AgLa$_2$Zn (space group Pmm2, #25) by r2SCAN meta-GGA → states at the Fermi level 0.68 per eV per atom
YRu2Ga3 (space group Cmcm) by r2SCAN meta-GGA → states at the Fermi level 0.53 per eV per atom
AuBa$_3$Ca (space group Pm$\bar{3}$m, #221) by r2SCAN meta-GGA → states at the Fermi level 0.71 per eV per atom
Ca$_2$Ni$_2$Sn (space group Immm, #71) by r2SCAN meta-GGA → states at the Fermi level 0.64 per eV per atom
La3Rh2Si4 (space group C2/m) by r2SCAN meta-GGA → states at the Fermi level 0.63 per eV per atom
GaMg$_3$ (space group Pm$\bar{3}$m, #221) by r2SCAN meta-GGA → states at the Fermi level 0.37 per eV per atom
TaFe2Ni (space group P4/mmm) by r2SCAN meta-GGA → states at the Fermi level 0.47 per eV per atom
GeNi$_4$P$_3$Y$_2$ (space group P$\bar{4}$m2, #115) by r2SCAN meta-GGA → states at the Fermi level 0.45 per eV per atom
Sc2GeTe (space group R3m) by r2SCAN meta-GGA → states at the Fermi level 0.16 per eV per atom
FeV$_8$ (space group I4/mmm, #139) by r2SCAN meta-GGA → states at the Fermi level 1.09 per eV per atom
CuAu6Ga2 (space group C2/m) by r2SCAN meta-GGA → states at the Fermi level 0.29 per eV per atom
Ag$_2$EuZn$_3$ (space group P6/mmm, #191) by r2SCAN meta-GGA → states at the Fermi level 0.55 per eV per atom
Pd$_7$Si$_2$Sr$_3$ (space group R$\bar{3}$m, #166) by r2SCAN meta-GGA → states at the Fermi level 0.39 per eV per atom
AuSb$_3$Se$_3$ (space group P2$_1$/m, #11) by r2SCAN+rVV10 → states at the Fermi level 0.31 per eV per atom
Fe$_4$Pd$_{15}$Te (space group P4/mmm, #123) by r2SCAN meta-GGA → states at the Fermi level 0.61 per eV per atom
CHfN$_3$Ti$_3$ (space group Pm$\bar{3}$m, #221) by r2SCAN meta-GGA → states at the Fermi level 0.36 per eV per atom